{"formula": "KScSiO4", "sg": "P31c", "case": "(10-10) slab", "xc": "r²SCAN", "surface energy per unit area [J/m^2]": 0.8}
{"formula": "Y3SiTe2", "sg": "Immm", "case": "(001) slab", "xc": "r²SCAN+rVV10", "surface energy per unit area [J/m^2]": 0.8}
{"formula": "rhombohedral Al4C3", "sg": "R-3m", "case": "(0001) surface", "xc": "r²SCAN", "surface energy per unit area [J/m^2]": 1.2}
{"formula": "Ru2MnAl", "sg": "Fm-3m", "case": "(331) slab", "xc": "r²SCAN", "surface energy per unit area [J/m^2]": 2.9}
{"formula": "Co2CuGe2", "sg": "Pmma", "case": "(011) slab", "xc": "r²SCAN", "surface energy per unit area [J/m^2]": 1.5}
{"formula": "InGeTe3", "sg": "P-31m", "case": "(10-12) slab", "xc": "r²SCAN+rVV10", "surface energy per unit area [J/m^2]": 0.3}
{"formula": "Pd2InO4", "sg": "I41/a", "case": "(211) surface", "xc": "r²SCAN+rVV10", "surface energy per unit area [J/m^2]": 1.8}
{"formula": "C4S2F12", "sg": "P21/c", "case": "(012) slab", "xc": "r²SCAN+D4", "surface energy per unit area [J/m^2]": 0.1}
{"formula": "MoTeSe", "sg": "P-3m1", "case": "(0001) slab", "xc": "r²SCAN+rVV10", "surface energy per unit area [J/m^2]": 0.2}
{"formula": "Zn2VO4", "sg": "P4122", "case": "(103) slab", "xc": "r²SCAN", "remark": "may be polar", "surface energy per unit area [J/m^2]": 1.1}
{"formula": "Ti6GeN", "sg": "R-3m", "case": "(13-41) slab", "xc": "r²SCAN", "surface energy per unit area [J/m^2]": 2.4}
{"formula": "La3GaO6", "sg": "Cmc21", "case": "(110) slab", "xc": "r²SCAN", "surface energy per unit area [J/m^2]": 0.9}
{"formula": "(C4H4N2)(C2I2)", "sg": "P-1", "case": "(011) surface", "xc": "r²SCAN+rVV10", "surface energy per unit area [J/m^2]": 0.1}
{"formula": "CaAgBi", "sg": "P63mc", "case": "(10-11) slab", "xc": "r²SCAN", "surface energy per unit area [J/m^2]": 0.7}
{"formula": "O3-NaScO2", "sg": "R-3m", "case": "(10-14) slab", "xc": "r²SCAN", "surface energy per unit area [J/m^2]": 0.9}
{"formula": "Yb2Fe3O7", "sg": "P63/mmc", "case": "(0001) slab", "xc": "r²SCAN", "surface energy per unit area [J/m^2]": 0.8}
{"formula": "Pb5ZrTi4O15", "sg": "P4", "case": "(211) surface", "xc": "r²SCAN+rVV10", "surface energy per unit area [J/m^2]": 1.3}
{"formula": "Ba3GaO5", "sg": "I4/mcm", "case": "(100) slab", "xc": "r²SCAN", "surface energy per unit area [J/m^2]": 0.6}
{"formula": "Zn3MnS4", "sg": "P3m1", "case": "(11-20) surface", "xc": "r²SCAN+rVV10", "surface energy per unit area [J/m^2]": 0.7}
{"formula": "SrTi(BO3)2", "sg": "R-3", "case": "(01-12) slab", "xc": "r²SCAN", "surface energy per unit area [J/m^2]": 0.8}
{"formula": "TaB", "sg": "Cmcm", "case": "(001) surface", "xc": "PBEsol", "surface energy per unit area [J/m^2]": 3.8}
{"formula": "TiFeSi", "sg": "P-62m", "case": "(120) slab", "xc": "r²SCAN", "surface energy per unit area [J/m^2]": 2.5}
{"formula": "Fe2Co5", "sg": "C2/m", "case": "(401) slab", "xc": "r²SCAN", "surface energy per unit area [J/m^2]": 2.5}
{"formula": "Li2Pd", "sg": "P6/mmm", "case": "(21-30) slab", "xc": "r²SCAN", "surface energy per unit area [J/m^2]": 0.8}